Q: What does r2SCAN+U give for SnNiTeO6 (P-31c, no. 163)?
A: The Néel temperature is 15 K, the mean-field estimate of the ordering temperature is 21 K and the Weiss temperature is -20 K.

Task: estimate the r2SCAN result for Al2Pt2MgY (P-3m1, no. 164).
Answer: electronic density of states N(E_F) with SO coupling 0.47 per eV per atom and atomization energy per atom with SOC 4.91 eV per atom

Task: estimate the r2SCAN+rVV10 result for C11H11N3S2 (P-1, no. 2).
Answer: bulk modulus B 13 GPa

Q: What does r2SCAN+rVV10 give for C24H42As2Cl2Pt (P-1)?
A: The elastic tensor component C24 is -1.8 GPa, the elastic tensor component C25 is 0.3 GPa, the elastic tensor component C26 is 2.4 GPa, the elastic tensor component C34 is -1.2 GPa, the elastic tensor component C35 is -2.8 GPa and the elastic tensor component C36 is 1.7 GPa.